Calculated properties

Q³ α-cristobalite SiO2(101) surface (4.9 SiOH nm⁻²), band of the O-H stretch of hydrogen-bonded OH bonded to Si (the 3rd highest in wavenumber of 3 such; one mode per cell) at the reacting site after the step O-H* + Si(nPr)(OMe)3 → O-Si(OMe)3* + C3H8, slab model with a cell area of 1.6 nm² / rev-vdW-DF2 (remark: such values missed their lab check in r2SCAN+rVV10; the product may have lower forms) / harmonic vibrational wavenumber ν̃: 3202 1/cm